Simulation summary

LAK on r2SCAN+rVV10 geometries gives 2H-MoTe$_{2}$ (P63/mmc) with a substitutional Ru_Mo density of 5.4×10²⁰ cm⁻³ (4.17% of the Mo sublattice) (bulk layered crystal, periodic array of neutral dopants, at the undoped r2SCAN+rVV10 lattice, site symmetry mm2, no spin-orbit coupling) (remark: not checked against measurements; another form is close in energy, and other methods may prefer it) a theoretical mean energy of the lowest impurity band in the gap above the valence band edge of 0.37 eV, a theoretical lowest in-gap impurity band, lower edge relative to the valence band maximum of 0.28 eV, a theoretical upper band edge of the lowest dopant band within the bandgap, referenced to the VBM of 0.41 eV, an occupancy of the lowest in-gap impurity band of 100 %, a fraction on Ru of the lowest impurity band in the gap of 11 % and a Ru-neighbor share of the lowest in-gap impurity band of 9 %.